{"compound": "Ge diffusion in bulk hcp Ru", "method": "r2SCAN", "remark": "this method missed its lab check", "migration barrier of the pair of substitutional Ge and a vacancy on Ru sites [eV]": 2.06}